DFT results

diamond cubic Si (space group Fd-3m), Sb migration by the vacancy mechanism, path: the lowest for long-range travel, on Si's site, paired with a vacancy of Si, charge -1
functional: PBEsol
remark: a rival form or path lies close; the same calculation in r2SCAN missed its lab check
migration volume (positive if pressure raises the barrier): -6.5 Å^3
dE_m/dε for in-plane biaxial strain, (001) plane (ε > 0 in tension, min. over orientations): -93 meV/%
strain derivative of the migration barrier for biaxial strain in the (001) plane (tensile positive), maximum over orientations: 115 meV/%
lowest (signed) strain coefficient of the migration energy among orientations, under uniaxial tension along [110]: -43 meV/%
maximum strain derivative of the migration barrier over orientations, uniaxial stress along [110] (tensile strain positive): 59 meV/%